DFT results

Calculations on Ba3GaO4F (I4/mcm) with PBEsol yield an elastic modulus C33 of 149.7 GPa, an elastic modulus C44 of 48.44 GPa, a Voigt-Reuss-Hill Poisson ratio ν_VRH of 0.295, a longitudinal wave velocity of the polycrystalline aggregate of 4.685 km s⁻¹, a v_t (polycrystal) of 2.526 km s⁻¹ and a θ_D from elastic constants of 329.2 K.